Computed values

| Compound | Symmetry | System | Theory | Remark | Result |
|---|---|---|---|---|---|
| BN | F-43m | Sb on B's site, charge +2, no free-carrier scattering, 1e20 defects/cm³ | r²SCAN + T-matrix and Boltzmann transport | this method missed its lab check on dopants that give free carriers | LTC at 300 K with the defect modelled solely by its mass difference ΔM 328 W/(m·K) |
| single Mo adatom on Mo(110) with a 3:1 Mo:Zn mixed surface layer | - | - | transition-state theory on r²SCAN+rVV10 | not checked against measurements; the added element's arrangement is assumed | hopping rate per path in the easiest direction at 25 °C 1.8e-10 s⁻¹; hopping rate per path in the easiest direction at 100 °C 5.6e-06 s⁻¹; hopping rate per path in the easiest direction at 250 °C 0.71 s⁻¹; hopping rate per path in the easiest direction at 400 °C 480 s⁻¹ |
| a-SiO2 with 4.1 F/nm² | - | Mo(CO)6 adsorbed, 10 Pa gas pressure, 1.45 nm² cell | transition-state theory on optB88-vdW//r²SCAN+rVV10 | not checked against measurements; one patch of a glass that a learned potential made; the slab has a lower form | log10 of the equilibrium fractional coverage by the intact molecule at 250 °C, ignoring reactions -6.1 |
| gas-phase dissociative ionization e⁻ + Si(NEt2) → Si⁺ + NEt2 + 2 e⁻ | - | - | ωB97M-V//ωB97X-D3(BJ) | not checked against measurements | thermochemical threshold Eth(0 K) 11.77 eV |
| gas-phase dissociation Si(iPr)F2 → Si(iPr)F + F | - | - | CCSD(T)//ωB97X-D3(BJ) | not checked against measurements | bond cleavage energy at 0 K 5.22 eV |
| gaseous Rh(CO)2 | - | name: dicarbonylrhodium | r²SCAN-D4//ωB97X-D3(BJ) | not checked against measurements; a ground state's spin is unsure | adiabatic ionisation potential (AIP) 8.00 eV |
| pristine Co(0001) | - | ordered monolayer of the thiol C12H23F3S (R-SH → RS* + ½ H2, R = 12,12,12-trifluorododecyl), 3.17 molecules/nm², 1 per cell | rev-vdW-DF2 | not checked against measurements | reaction energy per molecule relative to the uncoated surface and gas-phase molecules (negative = favorable) -2.75 eV; area-normalized reaction energy with respect to the uncoated substrate and the vapor (negative values favorable) -8.7 eV/nm²; work function of the surface without the monolayer 5.23 eV |
| freestanding (11-20)-oriented α-Al2O3 (corundum structure, R-3c) film 5 cation layers thick | - | indices based on a 4.8 × 4.8 × 13.0 Å unit cell, bare surfaces | r²SCAN+rVV10 | not checked against measurements | surface stress σs parallel to the 5.12 Å side of the cell (+ tensile, − compressive) 0.50 N/m; τ⊥ (surface stress normal to the 5.12 Å cell edge, tension positive) 3.39 N/m; shear surface stress abs(f12) (axis 1 along the 5.12 Å lattice vector) 1.28 N/m |
| AlN(0001) with 0.75 F per top-layer Al atom | - | surface Al atom (bonded to 3 N, and to Cl of the adsorbate; 1.7 Å below the adsorbate-free surface's top heavy atom; one of 2 alike) beside intact adsorbed HfCl4, adsorbed at a surface density of 1.00 × 10¹⁴ per cm² | PBEsol ΔSCF on r²SCAN+rVV10 geometries | its lab check passed, but had no case like this; the slab has an unscreened polarization field; the slab's own field lowers the top's lines by roughly 0.55 eV against the substrate's; a bond of the surface opens | Al 2p3/2 core-level shift with respect to the substrate line 0.28 eV |
| loss of CO from BBr3(CO) to give BBr3 in the gas phase | - | - | B2GP-PLYP-D3(BJ)//ωB97X-D3(BJ) | not checked against measurements | bond cleavage energy at 0 K 0.06 eV |
| reaction Rh(cod)Cp(g) + 35/2 H2(g) → Rh(s) + 13 CH4(g) | - | cod: 1,5-cyclooctadiene | CCSD(T) with measured sublimation enthalpies | - | heat of reaction at 298 K (ΔH) -12.31 eV |
| Cu2O(100) with 5.6 bridging OH/nm² (model of native copper oxide) | - | reaction OH* + aniline → NHPh* + H2O, simulation cell cross-section 1.43 nm² | r²SCAN+rVV10 | - | Cu-N distance of the bond formed in the reaction, in the product geometry 1.91 Å |
| germanium | - | substitutional boron dopant, at the measured lattice, charge -1, atom: Ge with 1 B at 2.14 Å and 3 Ge at 2.48 to 2.49 Å, 2.1 Å from the defect | r²SCAN ΔSCF | such values missed their lab check; one k-point can split like atoms by about 0.3 eV | Ge 2p XPS chemical shift relative to the defect-free host -0.27 eV; initial-state contribution to the Ge 2p core-level shift relative to the perfect crystal -0.31 eV; final-state contribution to the Ge 2p core-level shift relative to the perfect crystal 0.04 eV |
| gas-phase reaction ZnH(NEtMe) → ZnH + NEtMe | - | - | a collision-limit estimate on ωB97M(2)//PBE0-D3(BJ) | not checked against measurements | log10 of the upper limit to the high-pressure-limit rate constant (s⁻¹) at 200 °C -15.5; log10 of the upper limit to the high-pressure-limit rate constant (s⁻¹) at 300 °C -9.7; log10 of the upper limit to the high-pressure-limit rate constant (s⁻¹) at 400 °C -5.6 |
| isolated system of one neutral krypton atom and one neutral cesium atom | - | zero of energy at infinitely separated atoms, lowest electronic state obtained | scalar-relativistic r²SCAN | not checked against measurements | pair potential V(r) at r = 2.2 Å 6.162 eV; pair potential V(r) at r = 2.4 Å 3.320 eV; pair potential V(r) at r = 2.6 Å 1.759 eV; pair potential V(r) at r = 2.8 Å 0.915 eV; pair potential V(r) at r = 3 Å 0.469 eV; pair potential V(r) at r = 3.25 Å 0.201 eV |
| SiBr2Cl2 adsorbed on the Si-terminated TaSi2(10-12) surface | - | - | r²SCAN+rVV10//rev-vdW-DF2 | the same calculation in rev-vdW-DF2 missed its lab check on binding energies | harmonic free energy of adsorption at 10 Pa and 200 °C 0.82 eV; harmonic free energy of adsorption at 10 Pa and 300 °C 1.07 eV; harmonic free energy of adsorption at 10 Pa and 400 °C 1.33 eV |